First-principles data

Task: estimate the r²SCAN result for Hf6ZnC4 (space group Cmcm, orthorhombic).
Answer: enthalpy of formation -0.9 eV atom⁻¹

Task: estimate the r2SCAN+U result for Ni2FeNbO6 (space group R3, rhombohedral).
Answer: slope of E_g versus pressure -3.7 meV/GPa, calculated volume deformation potential of the band gap a_V 0.70 eV, calculated a_V (lowest direct gap) 0.66 eV, relative change in magnetic moment per unit volumetric strain, (dM/M)/(dV/V) 0.09 and bulk modulus under hydrostatic loading 192 GPa

Q: What does r²SCAN give for LiRhGa5 (space group P4/mmm)?
A: The C_abs/V of a small sphere in water (400–700 nm) is 13 μm²/μm³ and the C_abs/V of a small sphere in water (700–1350 nm) is 3.8 μm²/μm³.

Task: estimate the HSE result for Li3Ni2PdO6 (space group C2/m, monoclinic).
Answer: calculated E_g 0.1 eV

Q: What does r²SCAN give for TiCrGeC (space group P-3m1)?
A: The magnetic moment is 0.0 μB/atom.

Q: What does r²SCAN give for Ca8Au2N3 (space group C2/m, monoclinic)?
A: The elastic modulus c44 is 24.8 GPa, the elastic modulus c55 is 26.6 GPa, the elastic modulus c66 is 2.3 GPa, the elastic modulus c15 is 5.6 GPa, the elastic modulus c25 is 0.1 GPa and the elastic modulus c35 is -5.7 GPa.

Q: What does r2SCAN+rVV10 give for C28H16Cu2F8N2O10 (space group P-1, triclinic)?
A: The slope of E_g versus pressure is 8.0 meV/GPa, the calculated volume deformation potential of the band gap a_V is -0.16 eV, the calculated a_V (lowest direct gap) is -0.47 eV and the bulk modulus under hydrostatic loading is 19.4 GPa.

Task: estimate the r2SCAN+rVV10 result for Ba5BiSbO2 (space group P4/mmm, tetragonal).
Answer: Ba 5p electron count per atom (filled states) 5.9, normalized first moment of the occupied Ba 5p projected density of states about the VBM -13.21 eV, Bi 6s electron count per atom (filled states) 1.8, normalized first moment of the occupied Bi 6s projected density of states about the VBM -9.43 eV, Bi 6p electron count per atom (filled states) 4.8 and normalized first moment of the occupied Bi 6p projected density of states about the VBM -0.92 eV

Task: estimate the r²SCAN result for LaMg11Zn (space group C2/m, monoclinic).
Answer: elastic modulus c44 44.0 GPa, elastic modulus c55 32.3 GPa, elastic modulus c66 31.0 GPa, elastic modulus c15 1.1 GPa, elastic modulus c25 -3.4 GPa and elastic modulus c35 1.0 GPa

Task: estimate the r²SCAN result for β-NaFeO2-type LiGaSe2.
Answer: V_zz at the Li nucleus 0.03 ×10²¹ V/m², η_Q(Li) 0.46, magnitude of the Li quadrupole coupling constant 0.029 MHz, highest pure quadrupole resonance frequency of lithium 0.015 MHz, V_zz at the Ga nucleus -0.58 ×10²¹ V/m² and η_Q(Ga) 0.17

Task: estimate the r²SCAN result for Ca2IrCdN (space group P4/mmm, tetragonal).
Answer: imaginary part of the interband dielectric function at 3 eV 8.7 and imaginary part of the interband dielectric function at 5 eV 3.3

Q: What does r²SCAN give for NaRhTeO6 (space group P-31c, trigonal)?
A: The magnetic moment is 0.2 μB/atom.